{"compound": "removal of NH2 from gaseous ZrF(NH2) to leave ZrF", "method": "CCSD(T)//ωB97X-D3(BJ)", "remark": "not checked against measurements; a ground state's spin is unsure", "energy required to break the bond at T = 0 K [eV]": 4.14}
{"compound": "a-InGaZnO4 at a low density of 5.53 g/cm³", "system": "In atom (bonded to 5 O; 2.84 Å from the defect) at interstitial H (charge -1; as a hydroxyl; nearest metals Ga at 2.4 Å, In at 2.6 Å, In at 2.8 Å, Ga at 2.8 Å and In at 2.8 Å)", "method": "r²SCAN", "remark": "such values missed their lab check, which had only other elements; a learned potential made the glass; the structure isn't a minimum in HSE06; metals trap two of the electrons, and in HSE06 such forms are almost never as stable as charge +1; includes a lasting rearrangement of the glass", "¹¹⁵In nuclear quadrupole coupling constant (C_Q) [MHz]": 263, "quadrupole asymmetry parameter η": 0.41}
{"compound": "hydrogenated amorphous silicon carbonitride (SiCN:H) with 39% H (modelled as Si36N22C28H54)", "system": "one H2 molecule, at one cell's bottleneck, in a ring of 12 Si, 5 C and 7 N atoms, centred 1.75 Å from the nearest atom of the undisturbed glass, closest contact H to H 1.87 Å", "method": "r²SCAN+rVV10", "remark": "the glass is a bond-switching model", "diffusion jump length λ [Å]": 6.4, "largest net host-atom displacement for the hop across the barrier [Å]": 0.1, "Em of that single hop from its higher-energy site (coarser settings) [eV]": 0.73, "migration energy Em for that individual jump from its deeper side, computed with coarser settings [eV]": 0.77}
{"compound": "bare W(110) surface", "system": "butanoic acid adsorbed, 1.13 nm² supercell, gas pressure 10 Pa", "method": "transition-state theory on optB88-vdW//r²SCAN+rVV10", "remark": "not checked against measurements; the adsorbed molecule has a nearly broken bond", "log10 θeq of the intact molecule at 250 °C, neglecting reactions": 0.0}